Computed values

ωB97M-V//r2SCAN+rVV10 gives the reaction O-H* + Mo(NtBu)2(NMe2)2 → O-Mo(NtBu)2(NMe2)* + HNMe2 (first ligand exchange) on hydroxylated α-Al2O3(0001), with 15.3 bridging OH per nm² (1.37 nm² cell) (remark: not checked against measurements; other bonds change too) an E_rxn (separated products vs. separated reactants) of -1.57 eV and a pre-desorption reaction energy, from separated reactants to adsorbed products of -0.69 eV.

r2SCAN on r2SCAN+rVV10 geometries gives the reaction Si-O + HCl → Si-Cl + H-O of one molecule with one Si-O bond in SiO2 in non-crystalline form (a single typical 1.61 Å bond between the attacked Si (bound to 4 O) and the leaving O (bound to 2 Si, bond angle 158°)) (remark: the same calculation in r2SCAN+rVV10 missed its lab check on reaction energies; a learned potential made the glass) an energy change on reaction, starting from the free gas and the gas-free glass (negative when favoured) of 1.29 eV.

r2SCAN on r2SCAN+rVV10 geometries predicts that the reaction Si-O + HBr → Si-Br + H-O of one molecule with one Si-O bond in amorphous carbon-doped silicon oxide (SiCOH) with a methyl/Si molar ratio of unity (represented by Si22C22O33H66) (scission of a representative 1.63 Å bond, with 3 O and 1 C around the attacked silicon and 2 Si subtending 130° at the leaving oxygen) (remark: the same calculation in r2SCAN+rVV10 missed its lab check on reaction energies; the glass is a bond-switching model) has an energy change on reaction, starting from the free gas and the gas-free glass (negative when favoured) of 0.68 eV.

rev-vdW-DF2 gives the reaction RuO2* → RuO* + O* on Al-terminated RuAl(100) (remark: this method puts whole depositions too far uphill) a Δ_rE for separately adsorbed species of 0.04 eV.

optB88-vdW//r2SCAN+rVV10 gives the reaction RuO4 → RuO4* (between the inhibitors) at a full inhibitor layer of butanoic acid (bound by nPrCOOH → C4H7O2* + ½ H2; 6.1 per nm²) on bare Cu(111) (1.48 nm² cell) (remark: not checked against measurements; the inhibitors move aside, over an unknown barrier) an energy of the adsorbed products relative to the separated reactants of -1.15 eV.

rev-vdW-DF2 gives the conversion of adsorbed Ti(NH2)Br2 to adsorbed Ti(HBr)(NH)Br on the N/Ti-terminated TiN(100) surface (remark: this method puts whole depositions too far uphill) a Δ_rE for separately adsorbed species of 2.41 eV.

HSE06-D3(BJ)//r2SCAN+rVV10 gives the etch step (*Ge)2SiCl2 → the surface without it + SiCl2(g) (SiCl2 leaving; once the site has reacted with 1 Cl2; Ge in place of two of the site's Si neighbours) on Cl-terminated Si(100)-(2×1), one Cl per dimer atom (1.18 nm² surface cell) (remark: not checked against measurements; includes the strain of a crowded layer) a reaction energy to the adsorbed products, before desorption of 1.03 eV.

optB88-vdW//rev-vdW-DF2 gives NH2N* → NHN* + H* on W(110) (remark: not checked against measurements) a Δ_rE for separately adsorbed species of -0.60 eV.

rev-vdW-DF2//r2SCAN+rVV10 predicts that the reaction N-H* + Hf(NO3)4 → N-Hf(NO3)3* + HNO3 on β-Si3N4(0001) surface with OH and NH densities of 6.0 and 6.0 nm⁻², respectively (1.50 nm² supercell) (remark: not checked against measurements; other bonds change too; the slab has a lower form) has an energy of the adsorbed products relative to the separated reactants of 0.18 eV, a reaction energy including product desorption, relative to the separated reactants of 0.72 eV and a by-product desorption energy of 0.54 eV.

rev-vdW-DF2 gives the surface reaction RhCl3(ads) + SiCl3(ads) → RhCl2(ads) + SiCl4(ads) on the Si-terminated (011) surface of MnP-type RhSi (lattice parameters b < a < c) (remark: this method puts whole depositions too far uphill) a Δ_rE for separately adsorbed species of 0.51 eV.

HSE06-D3(BJ)//r2SCAN+rVV10 predicts that the reaction O-[C3H9Si]* + HfCl4 → O-HfCl3* + [C3H9Si]Cl at a full inhibitor layer of (dimethylamino)trimethylsilane (bound by SiMe3(NMe2) + H* → SiC3H9* + C2H7N; 2.7 per nm²) on amorphous WO3 with 4.1 OH per nm² (a model of tungsten's native oxide) (1.46 nm² cell) (remark: not checked against measurements; one patch of a glass that a learned potential made) has an energy of the adsorbed products relative to the separated reactants of 0.67 eV and a reaction energy including product desorption, relative to the separated reactants of 0.02 eV.

r2SCAN on r2SCAN+rVV10 geometries gives the reaction Ga-O + H2 → Ga-H + H-O of one molecule with one Ga-O bond in amorphous InGaZnO4 (at one 2.01 Å bond picked as typical, with the attacked Ga bonded to 5 O, and the leaving O to 2 Ga and 2 Zn at angles of 89°, 106° and 126° to the bond) (remark: the same calculation in r2SCAN+rVV10 missed its lab check on reaction energies; a learned potential made the glass; other bonds change too; the search is unsure in glasses with a metal; reducing the cations instead may be far more favourable) an energy change on reaction, starting from the free gas and the gas-free glass (negative when favoured) of 1.26 eV.

HSE06-D3(BJ)//r2SCAN+rVV10 with a ωB97M-V cluster correction gives the reaction Cl* + H* → HCl(g) (recombinative desorption) at neighbouring atoms of two dimers in one row (Ge-Cl and Ge-H) on otherwise hydrogen-terminated Ge(001) 2x1 surface (2.56 nm² surface cell) (remark: not checked against measurements) a reaction energy ΔE_r to the isolated products of 2.46 eV.

optB88-vdW//rev-vdW-DF2 gives the reaction HCOOH* → HCO* + OH* on Mo(110) precovered with 7.1 F per nm² (1.12 nm² cell) (remark: not checked against measurements; the layer rearranges into a higher form than its reference, and a lower one may exist) a Δ_rE for separately adsorbed species of -1.14 eV.

RPBE//rev-vdW-DF2 gives the reaction Rh(cod)(Cp)* + H* → Rh(cod)* + CpH* on Rh(211) (cod: 1,5-cyclooctadiene) (remark: this method puts whole depositions too far uphill) a Δ_rE for separately adsorbed species of -2.21 eV.

rev-vdW-DF2 gives the reaction Sc(CH3NC(CH3)NCH2)* → Sc* + CH3NC(CH3)NCH2* on Al/Sc-terminated Al3Sc(111) (remark: this method puts whole depositions too far uphill) a Δ_rE for separately adsorbed species of 0.83 eV.

RPBE//rev-vdW-DF2 predicts that the dissociation of SiClF2* into SiF2* and Cl* on Si-terminated hexagonal MoSi2(10-11) (remark: not checked against measurements) has a Δ_rE for separately adsorbed species of -0.43 eV.

RPBE//rev-vdW-DF2 gives the SiI2* → SiI* + I* step on the Si-terminated IrSi(011) slab (axes b < a < c) (remark: not checked against measurements; an adsorbate has partly split) a Δ_rE for separately adsorbed species of -0.01 eV.

ωB97M-V//r2SCAN+rVV10 predicts that the reaction [C6H5N]H* + Hf(NMe2)4 → [C6H5N]Hf(NMe2)3* + HNMe2 (Hf(NMe2)4 = tetrakis(dimethylamido)hafnium) at a full inhibitor layer of aniline (bound by aniline + OH* → C6H6N* + H2O; 4.2 per nm²) on a-HfO2 (6.7 OH/nm²) (1.19 nm² supercell) (remark: not checked against measurements; one patch of a glass that a learned potential made) has a reaction energy including product desorption, relative to the separated reactants of 0.80 eV.

rev-vdW-DF2 gives the reaction AlClI* → AlCl* + I* on Al/Ir-terminated IrAl(110) (remark: this method puts whole depositions too far uphill) a Δ_rE for separately adsorbed species of -0.50 eV.

optB88-vdW//rev-vdW-DF2 predicts that the Rh(CH2CHCH2)3* fragmentation step giving Rh(CH2CHCH2)2* + CH2CHCH2* on a RhAl(110) slab with an Al/Rh mixed termination (remark: this method puts whole depositions too far uphill) has a Δ_rE for separately adsorbed species of -2.25 eV.

r2SCAN+rVV10//rev-vdW-DF2 gives the reaction Ni(CH2CHCH2)(Cp)* → Ni(Cp)* + CH2CHCH2* on Ni-terminated δ-Ni2Si(100) (axes b < a < c) (remark: this method puts whole depositions too far uphill) a Δ_rE for separately adsorbed species of -0.34 eV.

rev-vdW-DF2 predicts that the reaction Mo((CH3)3CN)2(N(CH3)2)(NH2)* → Mo((CH3)3CN)2(HN(CH3)2)(NH)* on Mo/N-terminated β-Mo2N(001) (remark: this method puts whole depositions too far uphill) has a Δ_rE for separately adsorbed species of 1.57 eV.

rev-vdW-DF2 gives the reaction C2H5* → C2H4* + H* on Si-terminated CoSi2(111) (remark: not checked against measurements) a Δ_rE for separately adsorbed species of 0.51 eV.